DFT results

formula & space group & functional & remark & result \\
\hline
Hg₂Cd₃Se₂Te₃ & R3m & HLE16 & doubtful: the gap is so narrow that the bands may be inverted & hole mass (harmonic mean over directions) 0.154 m_e \\
SnInCuS₄ & I-4 & optB88-vdW & - & hole mass (harmonic mean over directions) 0.315 m_e; shear modulus (Hill average) 9.06 GPa; Young's modulus (Hill average) 25.04 GPa; elastic constant C11 42.42 GPa; elastic constant C12 30.20 GPa \\
HfRb₂F₄Cl₂ & C2/m & HSE & doubtful & hole mass (harmonic mean over directions) 7.714 m_e \\
HgCu₂GeS₃Te & Cm & HSE & doubtful & hole mass (harmonic mean over directions) 0.390 m_e \\
Cs3RbAs4H4 & P1 & GGA-PBEsol & doubtful: it relaxed to a cell whose proportions differ from the given one's by over 8% & hole mass (harmonic mean over directions) 0.460 m_e; shear modulus (Hill average) 6.55 GPa; Young's modulus (Hill average) 16.53 GPa; highest zone-centre vibration of the computed cell 1943 cm⁻¹; energy of mixing from CsAsH and RbAsH in the C2/m structure 2.724 meV/atom; Poisson's ratio (Hill average) 0.263 \\
RbCs₃O₄ & C2 & r²SCAN & - & hole mass (harmonic mean over directions) 3.907 m_e; highest zone-centre vibration of the computed cell 824.7 cm⁻¹; energy of mixing from CsO and RbO in the Cmce structure 4.405 meV/atom \\
GaAlSTe₂ & Cc & r²SCAN & - & hole mass (harmonic mean over directions) 0.533 m_e; highest zone-centre vibration of the computed cell 466.5 cm⁻¹; energy of mixing from Ga2STe2 and Al2STe2 in the Imm2 structure 2.600 meV/atom \\
CdMg₄S₅ & I-4m2 & LDA & - & hole mass (harmonic mean over directions) 0.725 m_e \\
BiYS₂Se & P2/m & rVV10 & doubtful & hole mass (harmonic mean over directions) 0.427 m_e \\
Ag2GeMoN4 & I-4 & r²SCAN & - & hole mass (harmonic mean over directions) 1.139 m_e \\
Mg₃BeTe₃S & Cm & v2-sregTM & - & hole mass (harmonic mean over directions) 0.462 m_e \\
AgK₄RbSb₂ & R-3m & r²SCAN & - & hole mass (harmonic mean over directions) 0.882 m_e \\
Sn₃Rh₃Zr₃Li₂Na & Imm2 & r²SCAN & doubtful & hole mass (harmonic mean over directions) 0.651 m_e \\
CuCa₂O₂Br & R-3m & MGGAC & - & hole mass (harmonic mean over directions) 3.583 m_e \\
As₂OSe₂ & C2/m & r2SCAN+D3(BJ) & - & hole mass (harmonic mean over directions) 0.535 m_e; highest zone-centre vibration of the computed cell 668.4 cm⁻¹ \\
Al4SbBi3 & P-43m & TASK & - & hole mass (harmonic mean over directions) 0.134 m_e \\
KAgSnCl6 & P312 & LDA & doubtful & hole mass (harmonic mean over directions) 2.749 m_e \\
La₂CF₂ & P-3m1 & rVV10 & - & hole mass (harmonic mean over directions) 3.382 m_e; shear modulus (Hill average) 46.38 GPa; Young's modulus (Hill average) 120.1 GPa; elastic constant C11 161.1 GPa; elastic constant C12 72.76 GPa \\
Sn₂CaSrO₆ & Imm2 & r²SCAN & doubtful & hole mass (harmonic mean over directions) 1.879 m_e \\
TlGeSbI₆ & P312 & GGA-PBEsol & - & hole mass (harmonic mean over directions) 0.363 m_e; shear modulus (Hill average) 5.15 GPa; Young's modulus (Hill average) 13.86 GPa; elastic constant C11 26.42 GPa; elastic constant C12 15.10 GPa \\
TaRb₂FrO₄ & I-42m & mBJ & doubtful & hole mass (harmonic mean over directions) 4.243 m_e \\
YSc2GaN4 & Cmmm & optB86b-vdW & - & hole mass (harmonic mean over directions) 0.364 m_e \\
In₂GeS & I-42d & HSE & doubtful & hole mass (harmonic mean over directions) 0.151 m_e \\
ZnCd₄STe₄ & R3m & GGA-PBEsol & - & hole mass (harmonic mean over directions) 0.141 m_e; shear modulus (Hill average) 15.90 GPa; Young's modulus (Hill average) 42.70 GPa; elastic constant C11 69.63 GPa; elastic constant C12 33.32 GPa \\